When Mg₂ZnO₃ in P3̄m1 is calculated with HSEsol, the net magnetic moment μ is 0.00 μ_B/atom.

We ran vdW-DF3-opt2 on lead diselenide (PbSe₂) in P3̄m1 and found that its calculated VBM–CBM gap is 0.00 eV.